Computed values

Within r2SCAN, monoclinic NiCoS4 (space group P21/c, #14) is found to have a bulk modulus K of 103 GPa.
Within HSE06, with r²SCAN's spin-orbit correction, orthorhombic ordered ZnSe0.5S0.5 (space group Pna21, #33) (light: 405, lifetime: 1, gap: HSE06, bands: semilocal) is found to have a computed cell absorber Eg of 2.91 eV.
Within r2SCAN, Mg4Hf3V2N9 (space group C2/m) is found to have a shear elastic modulus of 162 GPa and a Young's modulus of elasticity of 385 GPa.
Within r²SCAN+D4, ZrSi2S6 (space group P2/m) is found to have an enthalpy of formation of -1.09 eV/atom.